Calculations on InP (F-43m) at a substitutional O doping level of 3.1×10²⁰ cm⁻³ (P-site dopant fraction x = 1.56%) (charge-neutral periodic doping, cell fixed to the undoped r2SCAN+rVV10 lattice, dopant site symmetry -43m) with DFT-r2SCAN (remark: not checked against measurements) yield a mean radius R$_{1}$ of the first coordination shell of O of 2.304 Å, a magnitude of the O off-centring from the lattice site of 0.00 Å and an average bond length of the replaced host atom before doping of 2.549 Å.